First-principles data

At the SevenNet-l3i5 (machine-learned potential) level, the neutral Ag vacancy (site 2 of 2) in LiAg2SbS4 [I-4] (32-atom cell, chemical potentials of the pure elements) shows a formation enthalpy of 1.03 eV.

At the r2SCAN+D3(BJ) level, the neutral P vacancy (site 4 of 8) in Ga7AlP8 [Cm] (32-atom cell, chemical potentials of the pure elements) shows a formation enthalpy of 2.80 eV.

At the DFT (PBEsol) level, a neutral Sc vacancy in Sc2Cu2Bi [P4/mbm] (30-atom cell, from the pure elements) shows a formation enthalpy of 2.87 eV.

According to HSE06 hybrid DFT, the neutral O vacancy (next to 3 Ga and 1 Zn) in ZnGa5O8 [I-4m2] (28-atom cell, chemical potentials of the pure elements) (remark: doubtful: it includes the strain energy of another functional's geometry) has a formation enthalpy of 5.05 eV.